{"compound": "NbMnGe", "space_group": "P-62m", "system": "(0001) surface, ending in Nb3Ge over Mn3Ge2", "method": "r²SCAN", "work function Φ [eV]": 3.85}